Computed values

PBEsol predicts that a (110) slab of Al3 Cu1 Rh2 (P4/mmm) (8.3 Å thick) has a surface energy of 1.83 J m⁻².
PBEsol gives a (010) slab of Pb3 Se1 Te2 (Pmmn) (12.7 Å thick) a surface energy of 0.20 J m⁻².
SevenNet-0+D3(BJ) (machine-learned potential) predicts that a (100) slab of Cl1 O2 Sb1 Sr1 (Cmcm) (11.3 Å thick) has a surface energy of 1.06 J m⁻².
r2SCAN predicts that a (110) slab of Co2 Si1 Zn1 (P4/mmm) (11.4 Å thick) has a surface energy of 2.06 J m⁻².
PBEsol predicts that a (001) slab of As1 Co1 V1 (Pnma) (6.8 Å thick) has a surface energy of 2.29 J m⁻².
optPBE-vdW predicts that the (100) surface of CsNaSb (I4/mmm) (10.9 Å film) (remark: doubtful: it includes the strain energy of another functional's geometry) has a surface energy of 0.34 J m⁻².
PBEsol predicts that a (100) slab of orthorhombic perovskite bismuth indate (Pna2_1) (11.9 Å thick) has a surface energy of 0.85 J m⁻².
r2SCAN gives a (11-20) slab of Al3 Ga1 N2 P2 (P3m1) (7.0 Å thick) a surface energy of 0.55 J m⁻².
PBEsol predicts that a (110) slab of Cr1 W1 (Pm-3m) (4.2 Å thick) has a surface energy of 3.39 J m⁻².
r2SCAN+D3(BJ)-ATM gives a (110) slab of Mg2 Nb1 Pd3 (P4/mmm) (10.3 Å thick) a surface energy of 1.76 J m⁻².
LDA gives a (010) slab of Ag2 F4 Pd1 (P2_1/c) (8.7 Å thick) (remark: doubtful: it includes the strain energy of another functional's geometry) a surface energy of 0.66 J m⁻².
r2SCAN predicts that a (11-20) slab of Mg5 Zn1 (P-6m2) (7.8 Å thick) has a surface energy of 0.73 J m⁻².
mBEEF predicts that the (110) surface of Ti2In3 (P4/m) (9.5 Å film) (remark: doubtful: it includes the strain energy of another functional's geometry) has a surface energy of 1.28 J m⁻².
r2SCAN gives a (110) slab of ordered In0.5Al0.5Se (P-1) (14.1 Å thick) (remark: doubtful: it includes the strain energy of another functional's geometry) a surface energy of 0.35 J m⁻².
SCC-DFTB (tight binding) gives a (311) slab of silver (Fm-3m) (15.9 Å thick) a surface energy of 1.25 J m⁻². In experiments on Ag (Fm-3m), the mean surface energy is 1.14 J/m².
PET-OMat-S (machine-learned potential) predicts that the (10-10) surface of C14 TiZn2 (P63/mmc) (4.3 Å film) has a surface energy of 1.43 J m⁻².